Relaxed structures from a DFT study of these cases:
- atomic B on the Al/Co-terminated CoAl(110) surface; 1.5 B atoms/nm²
- subsurface interstitial B under the Al/Co-terminated CoAl(110) surface; 1.5 B atoms/nm²
- inward diffusion of B at the Al/Co-terminated CoAl(110) surface; 1.5 B atoms/nm²
- outward diffusion of B at the Al/Co-terminated CoAl(110) surface; 1.5 B atoms/nm²
- the transition state for diffusion of B into the Al/Co-terminated CoAl(110) surface; 1.5 B atoms/nm²

They can include metastable forms, forms that only their symmetry keeps from distorting, and reference structures, such as a clean host or a free molecule. Many lattices were held, and may come from another functional. Learned potentials proposed many of the starting structures, and made any amorphous part.

A slab (36 Al, 1 B and 36 Co atoms), relaxed in rev-vdW-DF2 with the first 24 atoms held:
73
Lattice="8.509 0 0 -2.8363 8.0223 0 0 0 23.5" pbc="T T F"
Al 0 0 5.5
Co 6.145 0.669 5.5
Al 3.782 1.337 5.5
Co 1.418 2.006 5.5
Al -0.945 2.674 5.5
Co 5.2 3.343 5.5
Al 2.836 4.011 5.5
Co 0.473 4.68 5.5
Al -1.891 5.348 5.5
Co 4.255 6.017 5.5
Al 1.891 6.685 5.5
Co -0.473 7.354 5.5
Co 4.255 0 7.506
Al 1.891 0.669 7.506
Co -0.473 1.337 7.506
Al 5.673 2.006 7.506
Co 3.309 2.674 7.506
Al 0.945 3.343 7.506
Co -1.418 4.011 7.506
Al 4.727 4.68 7.506
Co 2.364 5.348 7.506
Al 0 6.017 7.506
Co -2.364 6.685 7.506
Al 3.782 7.354 7.506
Al 0.001 -0.001 9.5
Co 6.145 0.668 9.512
Al 3.782 1.337 9.506
Co 1.419 2.006 9.512
Al -0.946 2.675 9.5
Co 5.2 3.343 9.515
Al 2.836 4.011 9.506
Co 0.473 4.68 9.515
Al -1.891 5.348 9.503
Co 4.254 6.016 9.515
Al 1.891 6.685 9.506
Co -0.472 7.353 9.515
Al 1.892 0.669 11.526
Co -0.473 1.337 11.494
Al 5.671 2.006 11.526
Co 3.311 2.676 11.512
Al 0.946 3.343 11.526
Co -1.418 4.009 11.505
Al 4.727 4.68 11.528
Co 2.364 5.348 11.515
Al 0 6.016 11.528
Co -2.364 6.687 11.505
Al 3.781 7.353 11.526
Co 1.416 8.02 11.513
Al -0.008 0.022 13.507
Co 6.146 0.67 13.511
Al 3.781 1.337 13.524
Co 1.417 2.004 13.511
Al -0.938 2.652 13.507
Co 5.217 3.35 13.53
Al 2.832 4.009 13.526
Co 0.452 4.674 13.527
Al -1.891 5.348 13.503
Co 4.275 6.022 13.528
Al 1.895 6.687 13.526
Co -0.49 7.347 13.529
Co 4.26 0.01 15.44
Co 3.303 2.664 15.44
Co 2.363 5.348 15.432
Co -0.473 1.337 15.453
Co -1.424 4.027 15.484
Co -2.358 6.669 15.483
Al 1.902 0.673 15.661
Al 5.661 2.001 15.662
Al 0.96 3.345 15.66
Al 4.657 4.653 15.667
Al 0.07 6.043 15.666
Al 3.767 7.351 15.66
B -1.891 5.348 16.661

A slab (36 Al, 1 B and 36 Co atoms), relaxed in rev-vdW-DF2 with the first 24 atoms held:
73
Lattice="8.509 0 0 -2.8363 8.0223 0 0 0 23.5" pbc="T T F"
Al 0 0 5.5
Co 6.145 0.669 5.5
Al 3.782 1.337 5.5
Co 1.418 2.006 5.5
Al -0.945 2.674 5.5
Co 5.2 3.343 5.5
Al 2.836 4.011 5.5
Co 0.473 4.68 5.5
Al -1.891 5.348 5.5
Co 4.255 6.017 5.5
Al 1.891 6.685 5.5
Co -0.473 7.354 5.5
Co 4.255 0 7.506
Al 1.891 0.669 7.506
Co -0.473 1.337 7.506
Al 5.673 2.006 7.506
Co 3.309 2.674 7.506
Al 0.945 3.343 7.506
Co -1.418 4.011 7.506
Al 4.727 4.68 7.506
Co 2.364 5.348 7.506
Al 0 6.017 7.506
Co -2.364 6.685 7.506
Al 3.782 7.354 7.506
Al 0.003 0.002 9.509
Co 6.146 0.672 9.505
Al 3.781 1.333 9.506
Co 1.421 2.003 9.518
Al -0.94 2.672 9.508
Co 5.203 3.338 9.507
Al 2.835 4.009 9.505
Co 0.472 4.679 9.517
Al -1.889 5.349 9.508
Co 4.254 6.019 9.505
Al 1.886 6.689 9.504
Co -0.474 7.354 9.519
Co 4.251 0.005 11.527
Al 1.892 0.664 11.54
Co -0.466 1.334 11.528
Al 5.678 2 11.517
Co 3.317 2.663 11.511
Al 0.947 3.337 11.523
Co -1.414 4.002 11.517
Al 4.731 4.675 11.49
Co 2.363 5.359 11.504
Al 0.002 6.018 11.528
Co 6.142 6.689 11.521
Al 3.775 7.375 11.492
Co 4.249 6.038 13.443
Co 6.154 0.669 13.501
Co 1.431 1.999 13.53
Co 5.207 3.362 13.508
Al 2.813 3.999 13.466
Co 0.485 4.68 13.523
Al -1.871 5.328 13.51
Co -0.475 7.343 13.536
Al 3.79 1.355 13.581
Al -0.933 2.666 13.554
Al 1.895 6.686 13.554
Al -2.823 7.994 13.589
B 4.505 4.727 14.853
Co 2.573 5.302 15.447
Co -0.431 1.338 15.472
Co 3.484 2.906 15.492
Co 7.063 3.997 15.496
Co 5.931 6.345 15.497
Co 1.409 8.006 15.472
Al 1.909 0.667 15.648
Al 0.014 5.99 15.643
Al 5.715 1.959 15.678
Al 0.982 3.363 15.654
Al 3.774 7.398 15.666
Al 5.05 4.386 16.861

A slab (36 Al, 1 B and 36 Co atoms), relaxed in rev-vdW-DF2 with the first 24 atoms held:
73
Lattice="8.509 0 0 -2.8363 8.0223 0 0 0 23.5" pbc="T T F"
Al 0 0 5.5
Co 6.145 0.669 5.5
Al 3.782 1.337 5.5
Co 1.418 2.006 5.5
Al -0.945 2.674 5.5
Co 5.2 3.343 5.5
Al 2.836 4.011 5.5
Co 0.473 4.68 5.5
Al -1.891 5.348 5.5
Co 4.255 6.017 5.5
Al 1.891 6.685 5.5
Co -0.473 7.354 5.5
Co 4.255 0 7.506
Al 1.891 0.669 7.506
Co -0.473 1.337 7.506
Al 5.673 2.006 7.506
Co 3.309 2.674 7.506
Al 0.945 3.343 7.506
Co -1.418 4.011 7.506
Al 4.727 4.68 7.506
Co 2.364 5.348 7.506
Al 0 6.017 7.506
Co -2.364 6.685 7.506
Al 3.782 7.354 7.506
Al 0.002 0.001 9.508
Co 6.145 0.671 9.504
Al 3.777 1.341 9.504
Co 1.417 2.006 9.519
Al -0.942 2.676 9.508
Co 5.2 3.346 9.505
Al 2.835 4.007 9.507
Co 0.476 4.677 9.518
Al -1.886 5.346 9.508
Co 4.257 6.012 9.507
Al 1.89 6.683 9.505
Co -0.473 7.353 9.517
Co 4.254 0.011 11.505
Al 1.893 0.669 11.529
Co 8.033 1.341 11.521
Al 5.666 2.026 11.491
Co 3.306 2.678 11.527
Al 0.946 3.338 11.54
Co -1.412 4.008 11.528
Al 4.732 4.673 11.515
Co 2.371 5.337 11.511
Al 0.001 6.011 11.524
Co -2.36 6.676 11.517
Al 3.786 7.349 11.489
Co 6.14 0.691 13.442
Co 1.416 1.994 13.537
Co 5.208 3.342 13.5
Co 0.485 4.674 13.53
Co 4.261 6.033 13.503
Al 1.87 6.675 13.47
Co -0.462 7.353 13.524
Al -2.818 8.003 13.508
Al 3.787 1.335 13.557
Al -0.933 2.647 13.589
Al 2.844 4.027 13.58
Al -1.881 5.341 13.556
B 3.589 7.403 14.85
Co 7.821 1.003 15.497
Co 3.298 2.658 15.472
Co -1.381 4.013 15.474
Co 2.532 5.571 15.49
Co 6.097 6.679 15.496
Co 1.645 7.97 15.454
Al 1.904 0.642 15.643
Al 0.961 3.342 15.648
Al 5.662 2.051 15.67
Al 4.764 4.635 15.674
Al 0.033 6.038 15.655
Al 4.07 7.06 16.871

A slab (36 Al, 1 B and 36 Co atoms), relaxed in rev-vdW-DF2 with the first 24 atoms held:
73
Lattice="8.509 0 0 -2.8363 8.0223 0 0 0 23.5" pbc="T T F"
Al 0 0 5.5
Co 6.145 0.669 5.5
Al 3.782 1.337 5.5
Co 1.418 2.006 5.5
Al -0.945 2.674 5.5
Co 5.2 3.343 5.5
Al 2.836 4.011 5.5
Co 0.473 4.68 5.5
Al -1.891 5.348 5.5
Co 4.255 6.017 5.5
Al 1.891 6.685 5.5
Co -0.473 7.354 5.5
Co 4.255 0 7.506
Al 1.891 0.669 7.506
Co -0.473 1.337 7.506
Al 5.673 2.006 7.506
Co 3.309 2.674 7.506
Al 0.945 3.343 7.506
Co -1.418 4.011 7.506
Al 4.727 4.68 7.506
Co 2.364 5.348 7.506
Al 0 6.017 7.506
Co -2.364 6.685 7.506
Al 3.782 7.354 7.506
Co 6.161 0.672 9.5
Al 3.773 1.365 9.472
Co 1.404 2.013 9.518
Al 7.554 2.672 9.515
Co 5.193 3.354 9.521
Al 2.828 4.008 9.522
Co 0.467 4.664 9.515
Al 6.611 5.351 9.52
Co 4.256 6.006 9.523
Al 1.903 6.657 9.47
Co -0.467 7.356 9.522
Al 5.669 8.015 9.518
Co 4.369 0.036 11.35
Al 1.794 0.711 11.509
Co 7.998 1.336 11.542
Al 5.662 2.03 11.534
Co 3.284 2.66 11.537
Co 7.059 3.998 11.544
Co 2.34 5.345 11.537
Al -0.042 5.923 11.502
Al 3.797 7.332 11.541
Al 0.917 3.334 11.574
Al 4.694 4.668 11.553
Co 6.129 6.671 11.577
B 0.408 7.662 12.645
Co 6.05 0.651 13.521
Co 5.139 3.325 13.546
Co 1.336 1.976 13.584
Al 7.494 2.648 13.583
Al 2.766 3.984 13.59
Co 0.398 4.659 13.586
Al 6.52 5.276 13.609
Co 4.203 5.979 13.556
Al 5.528 8.015 13.604
Al 3.728 1.427 13.673
Al 1.916 6.59 13.676
Co -0.75 7.27 13.882
Co 7.931 1.318 15.52
Co 7.006 3.956 15.522
Co 1.301 7.992 15.534
Co 3.199 2.673 15.56
Co 2.29 5.28 15.562
Co 6.01 6.652 15.582
Al 5.572 1.966 15.733
Al 4.649 4.631 15.72
Al 3.661 7.341 15.726
Al 0.844 3.307 15.755
Al 1.776 0.686 15.868
Al -0.081 5.94 15.858

A slab (36 Al, 1 B and 36 Co atoms), relaxed in rev-vdW-DF2 with the first 24 atoms held:
73
Lattice="8.509 0 0 -2.8363 8.0223 0 0 0 23.5" pbc="T T F"
Al 0 0 5.5
Co 6.145 0.669 5.5
Al 3.782 1.337 5.5
Co 1.418 2.006 5.5
Al -0.945 2.674 5.5
Co 5.2 3.343 5.5
Al 2.836 4.011 5.5
Co 0.473 4.68 5.5
Al -1.891 5.348 5.5
Co 4.255 6.017 5.5
Al 1.891 6.685 5.5
Co -0.473 7.354 5.5
Co 4.255 0 7.506
Al 1.891 0.669 7.506
Co -0.473 1.337 7.506
Al 5.673 2.006 7.506
Co 3.309 2.674 7.506
Al 0.945 3.343 7.506
Co -1.418 4.011 7.506
Al 4.727 4.68 7.506
Co 2.364 5.348 7.506
Al 0 6.017 7.506
Co -2.364 6.685 7.506
Al 3.782 7.354 7.506
Al 0 0 9.458
Co 6.139 0.69 9.529
Al 3.77 1.334 9.508
Co 1.406 2.023 9.53
Al 7.549 2.713 9.479
Co 5.18 3.335 9.51
Al 2.836 4.011 9.51
Co 0.493 4.688 9.51
Al -1.876 5.31 9.479
Co 4.267 5.999 9.53
Al 1.903 6.688 9.509
Co -0.466 7.333 9.529
Co 4.255 0 11.534
Al 1.984 0.7 11.547
Co 7.928 1.625 11.539
Co 3.293 2.683 11.536
Co -1.418 4.011 11.542
Co 2.38 5.34 11.536
Co -2.255 6.398 11.539
Al 3.691 7.323 11.548
B 0.001 0.001 11.621
Al 5.612 2.034 11.556
Al 0.964 3.398 11.557
Al 4.709 4.625 11.557
Al 0.061 5.989 11.556
Co 6.143 0.691 13.544
Co 1.402 2.019 13.543
Co 4.271 6.003 13.544
Co -0.47 7.332 13.543
Al 3.766 1.33 13.577
Al -0.96 2.716 13.631
Co 5.178 3.332 13.574
Al 2.837 4.011 13.582
Co 0.495 4.691 13.573
Al -1.876 5.306 13.631
Al 1.907 6.692 13.577
Al 0 0 13.748
Co 4.255 0 15.487
Co 3.299 2.663 15.493
Co 2.374 5.359 15.493
Co -0.486 1.381 15.556
Co -1.418 4.011 15.551
Co 6.159 6.642 15.556
Al 1.889 0.661 15.712
Al 5.655 2.006 15.722
Al 0.958 3.358 15.718
Al 4.715 4.664 15.719
Al 0.018 6.017 15.721
Al 3.784 7.362 15.712

A slab (36 Al, 1 B and 36 Co atoms), relaxed in rev-vdW-DF2 with the first 24 atoms held:
73
Lattice="8.509 0 0 -2.8363 8.0223 0 0 0 23.5" pbc="T T F"
Al 0 0 5.5
Co 6.145 0.669 5.5
Al 3.782 1.337 5.5
Co 1.418 2.006 5.5
Al -0.945 2.674 5.5
Co 5.2 3.343 5.5
Al 2.836 4.011 5.5
Co 0.473 4.68 5.5
Al -1.891 5.348 5.5
Co 4.255 6.017 5.5
Al 1.891 6.685 5.5
Co -0.473 7.354 5.5
Co 4.255 0 7.506
Al 1.891 0.669 7.506
Co -0.473 1.337 7.506
Al 5.673 2.006 7.506
Co 3.309 2.674 7.506
Al 0.945 3.343 7.506
Co -1.418 4.011 7.506
Al 4.727 4.68 7.506
Co 2.364 5.348 7.506
Al 0 6.017 7.506
Co -2.364 6.685 7.506
Al 3.782 7.354 7.506
Al 8.496 0.021 9.509
Co 6.123 0.66 9.528
Al 3.771 1.356 9.509
Co 1.403 2.042 9.486
Al 7.544 2.665 9.498
Co 5.2 3.343 9.521
Al 2.856 4.02 9.498
Co 0.488 4.643 9.485
Al -1.88 5.33 9.509
Co 4.277 6.025 9.528
Al 1.904 6.664 9.508
Co -0.473 7.354 9.577
Co 7.948 1.363 11.53
Al 5.623 1.985 11.543
Co 3.342 2.75 11.532
Co 7.057 3.935 11.532
Al 4.776 4.7 11.543
Co 2.452 5.322 11.53
Co -2.288 6.72 11.52
B -0.474 7.354 11.477
Al 3.782 7.354 11.541
Co 1.342 7.988 11.52
Al 1.729 1.106 11.603
Al 0.945 3.343 11.563
Al 0.163 5.58 11.602
Co -0.473 7.354 13.392
Co 6.122 0.657 13.519
Co 5.199 3.343 13.533
Co 4.277 6.028 13.519
Al 8.494 0.025 13.567
Al 3.77 1.359 13.571
Al 7.53 2.658 13.591
Al 2.869 4.028 13.591
Al -1.88 5.326 13.571
Al 1.905 6.66 13.568
Co 1.395 2.072 13.653
Co 0.494 4.614 13.653
Co -0.472 1.334 15.499
Co 3.307 2.676 15.5
Co -1.418 4.01 15.5
Co 2.361 5.35 15.499
Co -2.354 6.694 15.454
Co 1.407 8.013 15.454
Al 1.896 0.66 15.723
Al 5.669 1.998 15.691
Al 4.729 4.688 15.692
Al -0.007 6.025 15.723
Al 3.781 7.354 15.687
Al 0.944 3.342 15.816

A slab (36 Al, 1 B and 36 Co atoms), relaxed in rev-vdW-DF2 with the first 24 atoms held:
73
Lattice="8.509 0 0 -2.8363 8.0223 0 0 0 23.5" pbc="T T F"
Al 0 0 5.5
Co 6.145 0.669 5.5
Al 3.782 1.337 5.5
Co 1.418 2.006 5.5
Al -0.945 2.674 5.5
Co 5.2 3.343 5.5
Al 2.836 4.011 5.5
Co 0.473 4.68 5.5
Al -1.891 5.348 5.5
Co 4.255 6.017 5.5
Al 1.891 6.685 5.5
Co -0.473 7.354 5.5
Co 4.255 0 7.506
Al 1.891 0.669 7.506
Co -0.473 1.337 7.506
Al 5.673 2.006 7.506
Co 3.309 2.674 7.506
Al 0.945 3.343 7.506
Co -1.418 4.011 7.506
Al 4.727 4.68 7.506
Co 2.364 5.348 7.506
Al 0 6.017 7.506
Co -2.364 6.685 7.506
Al 3.782 7.354 7.506
Co 6.145 0.665 9.51
Al 3.78 1.337 9.511
Co 1.42 2.002 9.514
Al -0.945 2.675 9.499
Co 5.197 3.345 9.51
Al 2.834 4.01 9.51
Co 0.471 4.682 9.514
Al 6.615 5.354 9.5
Co 4.249 6.015 9.511
Al 1.888 6.685 9.512
Co -0.471 7.355 9.517
Al -2.835 8.016 9.5
Co 4.253 0 11.53
Al 1.889 0.662 11.531
Co 8.037 1.321 11.491
Al 5.668 2.004 11.499
Co 3.31 2.671 11.532
Al 0.958 3.346 11.511
Co 7.081 4.024 11.491
Al 4.714 4.686 11.517
Co 2.354 5.348 11.527
Al -0.008 6.021 11.533
Co 6.137 6.683 11.517
Al 3.775 7.343 11.518
Al -0.855 2.707 13.407
Co 6.119 0.685 13.505
Co 1.415 1.988 13.519
Co 5.192 3.317 13.502
Co 0.461 4.688 13.522
Al 6.596 5.34 13.549
Co 4.227 6.007 13.515
Co -0.499 7.349 13.525
Al 5.646 8.014 13.549
Al 3.766 1.325 13.579
Al 2.821 3.999 13.563
Al 1.869 6.69 13.564
B 6.142 2.178 14.806
Co 7.84 1.379 15.439
Co 6.97 3.859 15.442
Co 3.257 2.639 15.512
Co 2.301 5.327 15.472
Co 6.071 6.659 15.468
Co 1.349 8.007 15.518
Al 1.8 0.652 15.657
Al 0.89 3.314 15.675
Al 4.657 4.643 15.686
Al -0.074 5.984 15.662
Al 3.701 7.338 15.688
Al 5.204 1.831 16.721

A slab (36 Al, 1 B and 36 Co atoms), relaxed in rev-vdW-DF2 with the first 24 atoms held:
73
Lattice="8.509 0 0 -2.8363 8.0223 0 0 0 23.5" pbc="T T F"
Al 0 0 5.5
Co 6.145 0.669 5.5
Al 3.782 1.337 5.5
Co 1.418 2.006 5.5
Al -0.945 2.674 5.5
Co 5.2 3.343 5.5
Al 2.836 4.011 5.5
Co 0.473 4.68 5.5
Al -1.891 5.348 5.5
Co 4.255 6.017 5.5
Al 1.891 6.685 5.5
Co -0.473 7.354 5.5
Co 4.255 0 7.506
Al 1.891 0.669 7.506
Co -0.473 1.337 7.506
Al 5.673 2.006 7.506
Co 3.309 2.674 7.506
Al 0.945 3.343 7.506
Co -1.418 4.011 7.506
Al 4.727 4.68 7.506
Co 2.364 5.348 7.506
Al 0 6.017 7.506
Co -2.364 6.685 7.506
Al 3.782 7.354 7.506
Al 0.001 0.002 9.505
Co 6.143 0.673 9.507
Al 3.776 1.34 9.508
Co 1.415 2.008 9.519
Al -0.944 2.679 9.507
Co 5.199 3.34 9.504
Al 2.833 4.009 9.508
Co 0.474 4.679 9.52
Al -1.886 5.345 9.505
Co 4.255 6.014 9.504
Al 1.889 6.685 9.508
Co -0.472 7.354 9.518
Co 4.251 0.01 11.517
Al 1.889 0.673 11.525
Co 8.028 1.348 11.512
Al 5.666 2.015 11.512
Co 3.303 2.677 11.529
Al 0.944 3.346 11.541
Co -1.415 4.009 11.528
Al 4.733 4.659 11.492
Co 2.367 5.343 11.519
Al -0.003 6.016 11.529
Co 6.146 6.675 11.507
Al 3.779 7.357 11.487
Co 4.259 5.994 13.443
Al 0.016 0.01 13.473
Co 6.14 0.659 13.496
Co 1.408 2.008 13.531
Co 5.193 3.344 13.5
Co 0.474 4.691 13.537
Al 1.875 6.7 13.502
Co -0.482 7.354 13.526
Al 3.774 1.343 13.562
Al 7.558 2.662 13.578
Al 2.824 4.034 13.588
Al 6.612 5.353 13.565
B 3.93 7.311 14.84
Co 7.87 1.12 15.49
Co 3.275 2.672 15.477
Co -1.408 4.026 15.476
Co 2.565 5.657 15.494
Co 5.897 6.748 15.463
Co 1.514 8.009 15.493
Al 0.93 3.34 15.649
Al -0.012 6.041 15.646
Al 1.873 0.644 15.652
Al 5.638 2.051 15.672
Al 4.738 4.636 15.677
Al 3.551 7.612 16.884

A slab (36 Al, 1 B and 36 Co atoms), relaxed in rev-vdW-DF2 with the first 24 atoms held:
73
Lattice="8.509 0 0 -2.8363 8.0223 0 0 0 23.5" pbc="T T F"
Al 0 0 5.5
Co 6.145 0.669 5.5
Al 3.782 1.337 5.5
Co 1.418 2.006 5.5
Al -0.945 2.674 5.5
Co 5.2 3.343 5.5
Al 2.836 4.011 5.5
Co 0.473 4.68 5.5
Al -1.891 5.348 5.5
Co 4.255 6.017 5.5
Al 1.891 6.685 5.5
Co -0.473 7.354 5.5
Co 4.255 0 7.506
Al 1.891 0.669 7.506
Co -0.473 1.337 7.506
Al 5.673 2.006 7.506
Co 3.309 2.674 7.506
Al 0.945 3.343 7.506
Co -1.418 4.011 7.506
Al 4.727 4.68 7.506
Co 2.364 5.348 7.506
Al 0 6.017 7.506
Co -2.364 6.685 7.506
Al 3.782 7.354 7.506
Co 6.147 0.662 9.503
Al 3.778 1.336 9.503
Co 1.418 2.006 9.515
Al -0.942 2.675 9.503
Co 5.198 3.349 9.503
Al 2.833 4.013 9.508
Co 0.472 4.681 9.519
Al -1.89 5.352 9.508
Co 4.255 6.017 9.513
Al 1.89 6.681 9.508
Co -0.472 7.352 9.519
Al -2.833 8.02 9.508
Al 1.886 0.665 11.532
Co -0.469 1.333 11.504
Al 5.673 2.005 11.47
Co 3.306 2.678 11.504
Al 0.951 3.347 11.532
Co -1.415 4.021 11.507
Al 4.724 4.688 11.52
Co 2.362 5.349 11.53
Al 0 6.017 11.541
Co -2.362 6.684 11.53
Al 3.785 7.346 11.52
Co 1.415 8.012 11.507
Co 6.131 0.707 13.437
Co 5.215 3.305 13.437
Al 3.767 1.326 13.488
Co 1.418 2.006 13.518
Al -0.93 2.685 13.488
Co 0.499 4.698 13.546
Co 4.255 6.017 13.514
Co -0.498 7.336 13.546
Al 2.846 4.015 13.566
Al 6.61 5.347 13.568
Al 1.9 6.686 13.568
Al 5.663 8.019 13.566
Co 4.156 0.047 15.437
Co -0.451 1.452 15.432
Co 3.288 2.56 15.432
Co -1.319 3.964 15.437
Al 4.834 4.369 15.512
Al 3.675 7.665 15.512
Co 2.597 5.44 15.615
Co 5.912 6.595 15.615
Al 1.804 0.619 15.688
Al 5.673 2.006 15.663
Al 1.033 3.393 15.688
Al 0 6.017 15.675
B 4.255 6.017 16.514

A slab (36 Al, 1 B and 36 Co atoms), relaxed in rev-vdW-DF2 with the first 24 atoms held:
73
Lattice="8.509 0 0 -2.8363 8.0223 0 0 0 23.5" pbc="T T F"
Al 0 0 5.5
Co 6.145 0.669 5.5
Al 3.782 1.337 5.5
Co 1.418 2.006 5.5
Al -0.945 2.674 5.5
Co 5.2 3.343 5.5
Al 2.836 4.011 5.5
Co 0.473 4.68 5.5
Al -1.891 5.348 5.5
Co 4.255 6.017 5.5
Al 1.891 6.685 5.5
Co -0.473 7.354 5.5
Co 4.255 0 7.506
Al 1.891 0.669 7.506
Co -0.473 1.337 7.506
Al 5.673 2.006 7.506
Co 3.309 2.674 7.506
Al 0.945 3.343 7.506
Co -1.418 4.011 7.506
Al 4.727 4.68 7.506
Co 2.364 5.348 7.506
Al 0 6.017 7.506
Co -2.364 6.685 7.506
Al 3.782 7.354 7.506
Al 0.003 0.001 9.511
Co 6.15 0.67 9.51
Al 3.785 1.331 9.5
Co 1.42 2.003 9.514
Al -0.943 2.675 9.51
Co 5.203 3.34 9.51
Al 2.836 4.011 9.499
Co 0.471 4.683 9.514
Al -1.889 5.349 9.511
Co 4.255 6.02 9.509
Al 1.889 6.691 9.5
Co -0.474 7.353 9.517
Co 4.263 0.002 11.518
Al 1.899 0.665 11.533
Co -0.463 1.338 11.527
Al 5.686 1.999 11.517
Co 3.319 2.661 11.492
Al 0.934 3.339 11.511
Co -1.418 4.014 11.531
Al 4.732 4.682 11.498
Co 2.363 5.364 11.492
Al 0.002 6.024 11.53
Co -2.362 6.686 11.53
Al 3.788 7.366 11.518
Al 2.746 3.979 13.409
Co 6.173 0.679 13.515
Co 1.429 1.998 13.523
Co 5.209 3.367 13.497
Co 0.477 4.697 13.519
Co 4.281 6.003 13.501
Co -0.446 7.359 13.525
Al 3.804 1.346 13.551
Al -0.929 2.687 13.565
Al -1.874 5.36 13.576
Al 1.919 6.694 13.552
Al -2.814 8.018 13.566
B 4.271 4.51 14.799
Co 3.435 2.832 15.445
Co 2.572 5.305 15.444
Co 4.327 0.027 15.47
Co -0.41 1.359 15.474
Co -1.379 4.052 15.514
Co -2.3 6.69 15.52
Al 1.962 0.7 15.66
Al 5.742 2.04 15.686
Al 0.999 3.374 15.676
Al 0.093 6.033 15.656
Al 3.862 7.372 15.692
Al 5.162 4.846 16.729

A slab (36 Al, 1 B and 36 Co atoms), relaxed in rev-vdW-DF2 with the first 24 atoms held:
73
Lattice="8.509 0 0 -2.8363 8.0223 0 0 0 23.5" pbc="T T F"
Al 0 0 5.5
Co 6.145 0.669 5.5
Al 3.782 1.337 5.5
Co 1.418 2.006 5.5
Al -0.945 2.674 5.5
Co 5.2 3.343 5.5
Al 2.836 4.011 5.5
Co 0.473 4.68 5.5
Al -1.891 5.348 5.5
Co 4.255 6.017 5.5
Al 1.891 6.685 5.5
Co -0.473 7.354 5.5
Co 4.255 0 7.506
Al 1.891 0.669 7.506
Co -0.473 1.337 7.506
Al 5.673 2.006 7.506
Co 3.309 2.674 7.506
Al 0.945 3.343 7.506
Co -1.418 4.011 7.506
Al 4.727 4.68 7.506
Co 2.364 5.348 7.506
Al 0 6.017 7.506
Co -2.364 6.685 7.506
Al 3.782 7.354 7.506
Al 0.021 0.014 9.519
Co 6.169 0.676 9.524
Al 3.797 1.326 9.512
Co 1.432 2.002 9.533
Al -0.917 2.675 9.519
Co 5.221 3.313 9.475
Al 2.8 4.003 9.468
Co 0.467 4.692 9.546
Al -1.884 5.352 9.499
Co 4.25 6.053 9.476
Al 1.894 6.699 9.517
Co -0.465 7.351 9.546
Al 4.535 4.613 11.276
Co 4.323 0.025 11.548
Al 5.743 2.024 11.544
Co 3.34 2.644 11.515
Co 2.366 5.391 11.528
Al 3.843 7.383 11.548
Al 1.95 0.673 11.573
Co -0.4 1.361 11.563
Al 1.002 3.364 11.566
Co -1.382 4.053 11.553
Al 0.049 6.052 11.617
Co -2.316 6.677 11.555
B 5.91 5.096 12.605
Co 5.399 3.492 13.52
Al 2.997 4.055 13.544
Co 4.497 6.023 13.519
Co 6.314 0.728 13.55
Al 3.959 1.418 13.574
Co 1.578 2.059 13.555
Al -0.777 2.746 13.646
Co 0.692 4.721 13.595
Al 2.06 6.743 13.594
Co -0.274 7.472 13.607
Al 0.173 0.051 13.652
Al -1.436 5.52 14.153
Co 4.49 0.095 15.499
Co 3.586 2.8 15.47
Co 2.653 5.414 15.483
Co -0.236 1.424 15.562
Al 5.89 2.065 15.748
Co -1.095 3.968 15.743
Al 3.98 7.444 15.745
Al 2.167 0.82 15.758
Al 1.242 3.411 15.752
Al 5.004 4.78 15.836
Co -2.141 6.929 15.754
Al 0.34 6.119 15.935

A slab (36 Al, 1 B and 36 Co atoms), relaxed in rev-vdW-DF2 with the first 24 atoms held:
73
Lattice="8.509 0 0 -2.8363 8.0223 0 0 0 23.5" pbc="T T F"
Al 0 0 5.5
Co 6.145 0.669 5.5
Al 3.782 1.337 5.5
Co 1.418 2.006 5.5
Al -0.945 2.674 5.5
Co 5.2 3.343 5.5
Al 2.836 4.011 5.5
Co 0.473 4.68 5.5
Al -1.891 5.348 5.5
Co 4.255 6.017 5.5
Al 1.891 6.685 5.5
Co -0.473 7.354 5.5
Co 4.255 0 7.506
Al 1.891 0.669 7.506
Co -0.473 1.337 7.506
Al 5.673 2.006 7.506
Co 3.309 2.674 7.506
Al 0.945 3.343 7.506
Co -1.418 4.011 7.506
Al 4.727 4.68 7.506
Co 2.364 5.348 7.506
Al 0 6.017 7.506
Co -2.364 6.685 7.506
Al 3.782 7.354 7.506
Co 6.14 0.653 9.514
Al 3.775 1.34 9.52
Co 1.421 1.996 9.523
Al -0.933 2.647 9.471
Co 5.205 3.345 9.521
Al 2.833 4.005 9.518
Co 0.489 4.684 9.5
Al -1.899 5.377 9.472
Co 4.241 6.027 9.516
Al 1.881 6.684 9.515
Co -0.479 7.366 9.521
Al 5.665 8.02 9.522
Co -1.309 4.047 11.353
Co 8.015 1.334 11.538
Al 5.632 1.908 11.503
Al 0.961 3.323 11.54
Al 4.629 4.728 11.505
Co 2.327 5.348 11.543
Al -0.011 6.04 11.535
Co 6.122 6.675 11.537
Co 1.386 8.009 11.545
Al 1.86 0.659 11.553
Co 3.295 2.662 11.577
Al 3.755 7.346 11.573
B 6.07 3.65 12.645
Co 0.38 4.662 13.524
Co -0.534 7.337 13.547
Co 6.072 0.649 13.587
Al 3.684 1.266 13.612
Co 1.366 1.97 13.557
Al 2.695 4.004 13.605
Co 4.175 5.987 13.583
Al 1.821 6.661 13.585
Al 5.604 7.997 13.591
Al 7.588 2.584 13.673
Al 6.565 5.434 13.67
Co 4.925 3.256 13.895
Co 6.975 3.98 15.537
Co 2.26 5.329 15.52
Co 1.334 7.968 15.523
Co 7.963 1.271 15.56
Co 3.174 2.64 15.586
Co 6.037 6.683 15.558
Al 1.814 0.62 15.719
Al 0.827 3.33 15.724
Al -0.099 5.978 15.733
Al 3.683 7.317 15.755
Al 5.595 1.927 15.863
Al 4.613 4.699 15.87
